Computed values

Task: estimate the HSE result for the (110) face of Mn-Co-Al compound Mn2CoAl (P4mm, No. 99) (8.0 Å thick film) (remark: doubtful: it includes the strain energy of another functional's geometry).
Answer: surface energy 1.3 J/m²

Task: estimate the r²SCAN+D3(BJ)-ATM result for the YAlCO(11-20) surface (R-3m, No. 166) (8.6 Å thick film).
Answer: surface energy 2.0 J/m²

Task: estimate the GGA-PBEsol result for the D023 MgAg3(100) surface (8.1 Å thick film).
Answer: surface energy 1.1 J/m²

Task: estimate the r²SCAN+SOC result for the (110) face of Ti-Ta-In compound Ti3TaIn2 (P4/mmm, No. 123) (7.0 Å thick film).
Answer: surface energy 1.8 J/m²

Q: What does SOGGA give for the (010) face of yttrium gold selenide (Y6AuSe5) (C2/m, No. 12) (18.2 Å thick film) (remark: doubtful: it includes the strain energy of another functional's geometry)?
A: The surface energy is 1.1 J/m².

Task: estimate the r²SCAN result for the (110) face of Fe-Pd compound FePd4 (I4/m, No. 87) (8.6 Å thick film) (remark: doubtful: it includes the strain energy of another functional's geometry).
Answer: surface energy 1.8 J/m²

Q: What does LDA give for the Cs2PbCl2Br2(100) surface (I4/mmm, No. 139) (8.4 Å thick film) (remark: doubtful: it includes the strain energy of another functional's geometry)?
A: The surface energy is 0.2 J/m².

Q: What does r²SCAN+SOC give for the (10-10) face of Ba-Pt-In-Sn compound Ba2Pt4InSn (P-3m1, No. 164) (8.0 Å thick film)?
A: The surface energy is 1.2 J/m².

Q: What does GGA-PBEsol give for the (100) face of Zr-Sn compound Zr2Sn (P4/nmm, No. 129) (6.1 Å thick film)?
A: The surface energy is 1.9 J/m².

Task: estimate the PET-OMat-S (machine-learned potential) result for the (11-20) face of lanthanum iron palladium oxide (La2FePdO6) (R-3, No. 148) (5.6 Å thick film) (remark: not the ground state).
Answer: surface energy 0.7 J/m²

Q: What does LDA give for the ordered In0.2Ga0.6Al0.2P(010) surface (Cm, No. 8) (5.9 Å thick film) (remark: doubtful: it includes the strain energy of another functional's geometry)?
A: The surface energy is 1.0 J/m².

Task: estimate the PET-MAD-S 1.6 (machine-learned potential) result for the (100) face of V-Ru-Ir compound V4Ru4Ir5 (I4/m, No. 87) (9.7 Å thick film).
Answer: surface energy 3.3 J/m²

Task: estimate the BLYP result for the (100) face of Ba-Mg-In compound Ba6Mg2In (Fmmm, No. 69) (9.1 Å thick film) (remark: doubtful: it includes the strain energy of another functional's geometry).
Answer: surface energy 0.4 J/m²

Q: What does PET-OMat-S (machine-learned potential) give for the ordered PbSe0.5Te0.5(100) surface (I4_1/amd, No. 141) (15.7 Å thick film)?
A: The surface energy is 0.1 J/m².

Q: What does GGA-PBEsol give for the (10-10) face of strontium magnesium sulfide (Sr2MgS3) (P-3m1, No. 164) (3.5 Å thick film)?
A: The surface energy is 1.0 J/m².

Task: estimate the r²SCAN+rVV10 result for the CaMnOS(100) surface (Cmc2_1, No. 36) (5.6 Å thick film) (remark: not the ground state; doubtful: it includes the strain energy of another functional's geometry).
Answer: surface energy 1.0 J/m²

Q: What does PET-OMAD-S (machine-learned potential) give for the (110) face of La-Ag-Cu compound La4Ag3Cu (P4/mmm, No. 123) (7.8 Å thick film)?
A: The surface energy is 0.7 J/m².

Task: estimate the r²SCAN+SOC result for the (110) face of tantalum molybdenum carbide (Ta3Mo3C4) (P4mm, No. 99) (8.8 Å thick film) (remark: doubtful: it includes the strain energy of another functional's geometry).
Answer: surface energy 1.7 J/m²

Q: What does vdW-DF-C09 give for the (100) face of Ir-Ni compound IrNi (I4_1/amd, No. 141) (7.3 Å thick film) (remark: doubtful: it includes the strain energy of another functional's geometry)?
A: The surface energy is 3.5 J/m².

Q: What does BLYP give for the (11-20) face of La-Y-Sc compound La2YSc (R3m, No. 160) (5.3 Å thick film) (remark: doubtful: it includes the strain energy of another functional's geometry)?
A: The surface energy is 0.8 J/m².

Q: What does GGA-PBEsol give for the (110) surface of Hf4ZrRh (P4/mmm) (4.5 Å film)?
A: The surface energy is 1.7 J/m².

Task: estimate the r²SCAN result for the (110) face of Ca-Ag-In compound Ca2AgIn (Pmma, No. 51) (9.1 Å thick film) (remark: doubtful: it includes the strain energy of another functional's geometry).
Answer: surface energy 0.7 J/m²

Q: What does HSE give for the (110) surface of Mn3FeNi2 (P4/mmm) (4.0 Å film) (remark: doubtful: it includes the strain energy of another functional's geometry)?
A: The surface energy is 1.5 J/m².

Q: What does rev-vdW-DF2 give for the (100) surface of CaAg2SiSe4 (I222) (14.1 Å film) (remark: doubtful: it includes the strain energy of another functional's geometry)?
A: The surface energy is 0.4 J/m².

Q: What does HSE give for the (100) face of iron palladium aluminum boride (Fe2PdAl2B2) (Cmmm, No. 65) (5.8 Å thick film) (remark: doubtful: it includes the strain energy of another functional's geometry)?
A: The surface energy is 2.3 J/m².

Q: What does r²SCAN give for the (110) face of Ni-Cu compound NiCu4 (I4/m, No. 87) (11.9 Å thick film)?
A: The surface energy is 2.0 J/m².

Q: What does PET-MAD-S 1.6 (machine-learned potential) give for the (110) face of Ag-Cu-In-Bi compound AgCuIn2Bi2 (F222, No. 22) (9.7 Å thick film)?
A: The surface energy is 0.3 J/m².

Q: What does GGA-PBEsol give for the (10-10) surface of RhCo2NiAl4 (R-3m) (3.5 Å film)?
A: The surface energy is 2.5 J/m².

Q: What does PET-OMat-S (machine-learned potential) give for the (110) face of Co-Pt-Ni-Al compound CoPtNi3Al3 (P4mm, No. 99) (4.0 Å thick film)?
A: The surface energy is 1.7 J/m².

Q: What does PET-MAD-S 1.6 (machine-learned potential) give for the (010) face of Ti-Ta-Mo compound Ti2TaMo6 (C2/m, No. 12) (19.8 Å thick film)?
A: The surface energy is 3.0 J/m².

Task: estimate the GGA-PBEsol result for the (100) surface of CaPt2AlGe (P4/nmm) (6.1 Å film).
Answer: surface energy 1.2 J/m²

Task: estimate the SevenNet-0 (machine-learned potential) result for the (001) surface of Pt5Ni7 (C2/m) (11.0 Å film).
Answer: surface energy 2.2 J/m²